Calculated properties

[PBEsol] monoclinic Fe3In4 in C2/m, #12, pressurized to 4 GPa: maximum first-shell bond length around indium = 2.826 Å, ΔV/V = -4.826 %
[r2SCAN] orthorhombic As2GaIn3Sb2 in Amm2, #38: maximum first-shell bond length around indium = 2.800 Å
[r2SCAN] monoclinic AuInPd4 in C2/m, #12, ε_biax = -0.8% in the (001) plane: maximum first-shell bond length around indium = 2.909 Å, (001) out-of-plane strain = 1.132 %
[r2SCAN] InSb in Cmcm: maximum first-shell bond length around indium = 3.941 Å
[r2SCAN] orthorhombic Fe6In2Pb3Sn in Imm2, #44, pressurized to 6 GPa (remark: not the ground state): maximum first-shell bond length around indium = 2.645 Å, ΔV/V = -6.808 %
[r2SCAN] orthorhombic In7Pb5 in Pmm2, #25: maximum first-shell bond length around indium = 3.697 Å
[r2SCAN] orthorhombic AuCaIn in Pnma, #62, pressurized to 4 GPa: maximum first-shell bond length around indium = 2.845 Å, ΔV/V = -5.346 %
[HSE06] orthorhombic AlIn7Sb8 in Amm2, #38, -2% axial strain in the [010] direction: maximum first-shell bond length around indium = 2.859 Å, average strain perpendicular to the loading direction = 0.518 %
[r2SCAN] orthorhombic CdInPt10 in Cmmm, #65, ε_biax = +1.6% in the (001) plane: maximum first-shell bond length around indium = 2.859 Å, (001) out-of-plane strain = -2.251 %
[PBEsol] In5BP6 in C2/m, at 10 GPa: maximum first-shell bond length around indium = 2.708 Å, ΔV/V = -10.38 %